With rev-vdW-DF2, we obtain for CF2C(O)O adsorbed on Ir(111) precovered with 7.8 F per nm² (1.03 nm² cell) a minimum bond length from adsorbed-species oxygen to surface iridium of 2.06 Å, a minimum bond length from adsorbed-species carbon to surface iridium of 2.12 Å, an O–C bond distance in the adsorbate of 1.29 Å, a r(C–C) within the adsorbate of 1.52 Å and a C–F bond distance in the adsorbate of 1.35 Å.

Calculations on O3 adsorbed at the bare (110) facet of IrO2 (undissociated, 0.83 molecules/nm²) with rev-vdW-DF2 (remark: the thin slab distorts) yield a min. d(O–Ir), adsorbate O to surface Ir of 1.93 Å.